Computed values

| compound | space group | system | method | remark | result |
|---|---|---|---|---|---|
| methylated amorphous SiO2 as a model for SiOCH, with 2.8 Si–CH3 nm⁻² and 1.4 OH nm⁻² | - | 2,2,6,6-tetramethyl-3,5-heptanedione (enol) adsorbed, surface cell area 1.45 nm² | r²SCAN+rVV10 | not checked against measurements; one patch of a glass that a learned potential made; the slab may have a lower form | adsorption energy of the intact molecule, negative when bound -1.08 eV |
| isolated Rh adatom on Ru(0001) at an A step (square microfacet) | - | - | transition-state theory on RPBE with PBEsol's prefactor | the same calculation in r2SCAN+rVV10 missed its lab check on barriers | Γ_edge per path for hops along the step foot at 25 °C 0.049 s⁻¹; Γ_edge per path for hops along the step foot at 100 °C 32 s⁻¹; Γ_edge per path for hops along the step foot at 250 °C 52000 s⁻¹; Γ_edge per path for hops along the step foot at 400 °C 3.1e+06 s⁻¹ |
| low-density non-crystalline InGaZnO4 (mass density 5.24 g/cm³) | - | Ga atom (with a share of the trapped electrons; neighbours O at 1.93, 2.02 and 2.05 Å; nearest metal Zn at 2.47 Å; 1.67 Å from the defect) at an O vacancy holding one H (charge -1; as H on metal; the missing O was bonded to 2 Ga and 1 Zn; nearest metals Zn at 1.5 Å, Ga at 1.7 Å, Ga at 2.1 Å, In at 3.3 Å and In at 3.8 Å) | LAK ΔSCF on r²SCAN geometries | not checked against measurements; a learned potential made the glass; metals trap two of the electrons, and in HSE06 such forms are almost never as stable as charge +1; without the cell's charged background, about 0.2 eV higher per unit of positive charge | gallium 2p core-level binding energy minus its mean value in the film without defects -0.45 eV |
| β-Si3N4(0001) with surface densities of 6.0 nm⁻² for NH2 and 6.0 nm⁻² for NH | - | gain peak (mostly the antisymmetric C-H stretch of CH3 bonded to C) in the infrared difference spectrum (after less before, reacting groups only, field normal to the surface, 20 cm-1 line width) of the step N-H* + Si(nPr)Cl3 → N-Si(nPr)Cl2* + HCl, 1.5 nm² surface cell | r²SCAN+rVV10 | such values missed their lab check in r2SCAN+rVV10; the product may have lower forms | vibrational frequency in the harmonic approximation 3090 1/cm |
| Si | Fd-3m | cleavage through a sheet of Bi on Si sites in the (111) plane, 1.95 Bi per nm² or 1 per 4 primitive cells of the plane, neutral cell, cut between atomic planes 2.36 Å apart, with Bi on the relaxed surface after cleaving | DFT (r2SCAN) | may depend on the slab's thickness | electron work function (of the face with Bi) 4.6 eV |
| bare W(110) | - | reaction SiMe2(C2H4CF3)(NMe2) → C7H15F3NSi* + H* (by C-H scission; SiMe2(C2H4CF3)(NMe2) = (dimethylamino)dimethyl(3,3,3-trifluoropropyl)silane), 1.13 nm² cell | r²SCAN+rVV10 | - | C–H separation at the saddle point for the bond that breaks 1.38 angstrom; lower limit of the transition-state imaginary frequency 933 1/cm; zero-point vibrational energy (ZPVE) correction to the transition-state energy vs separated reactants -0.14 eV |
| fluorinated monoclinic HfO2(-111) surface (18.3 F/nm²) | - | surface Hf atom (bonded to 4 O and 4 F; 2.4 Å below the adsorbate-free surface's top heavy atom; one of 3 alike) beside intact adsorbed SiMe3(NMe2), coverage 0.76 × 10¹⁴ cm⁻² | HSE06 ΔSCF on r²SCAN+rVV10 geometries | its lab check passed, but had no case like this; the surface is metastable, as it has a lower form; its calibration, in a metal, may not carry over; a bond of the surface opens; less sure for a transition metal in a compound | Hf 4f7/2 XPS binding energy referred to the vacuum level of the surface before adsorption and calibrated to a single measured peak 24.81 eV |
| AlN | - | C substitutional on Al (C_Al), -1 charge state, C relaxed off-center, excluding scattering by free carriers, orientationally averaged | PBEsol (partly with r²SCAN force constants) + T-matrix and Boltzmann transport | the same calculation in r2SCAN missed its lab check on dopants that give free carriers; the defect's scattering is probably a little low | lattice thermal conductivity at room temperature for a defect concentration of 1 × 10¹⁷ cm⁻³ 312 W/(m·K); κL at room temperature with 1 × 10¹⁸ defects/cm³ 308 W/(m·K); phonon thermal conductivity at room temperature and a defect density of 1 × 10¹⁹ cm⁻³ 274 W/(m·K); κ_latt(300 K) at a defect concentration of 1×10²⁰ cm⁻³ 162 W/(m·K); lattice thermal conductivity (LTC) with 1 × 10^21 defects/cm^3 at room temperature 61.2 W/(m·K) |
| Cu | Fm-3m | In on Cu's site at the top of the slip by 1/2[1-10] on (110) | DFT (r2SCAN) | not checked against measurements | segregation energy at the site closest to the fault plane (negative = bound) -0.148 eV; minimum segregation energy among sites near the fault, negative if attractive -0.156 eV |
| N solute at the 52.2° asymmetric (3 -4 0)/(2 -11 10) boundary, Σ75, in FCC Rh | - | lowest-energy decoration found, 3.69 solute atoms per nm² | DFT (r2SCAN) | the solute changed the boundary's structure; a lower structure may exist | closest N-Rh approach 1.89 angstrom; mean Bader charge QB per N impurity atom -0.82 e; mean Voronoi cell volume of solute N 10.8 Å^3 |
| AlH2F* dissociation to AlHF* + H* at the (110) surface of molybdenum | - | - | RPBE//rev-vdW-DF2 | - | reaction barrier measured from the adsorbed reactant 0.02 eV; energy of the activated complex relative to the reactant in the gas phase -2.53 eV |
| clean Si-Co-Si trilayer-terminated CoSi2(111) | - | surface Co atom (bonded to 7 Si; 0.7 Å below the surface's top heavy atom; one of 9 alike) | r²SCAN on r²SCAN+rVV10 geometries | - | Co Bader charge (ground state) -1.11 e; Bader charge on core-ionised Co, counting the hole's positive charge -0.82 e |
| CH3C(CH2)N adsorbed on Ni/Si-terminated NiSi(111) | - | - | rev-vdW-DF2 | this method missed its lab check | reaction energy to form it from the gases CH4, NH3 and H2 1.74 eV |